formula; case; functional; remark; electronic adsorption energy ΔE_ads, exothermic negative [eV]
H2O adsorbed on AlN(0001), with OH on three in four of the top Al atoms and H2O on the rest; coverage 1.00 per nm², intact; HSE06-D3//r2SCAN+rVV10; "not checked against measurements; the slab has an unscreened polarization field; the surface is metastable, as it has a lower form"; -0.79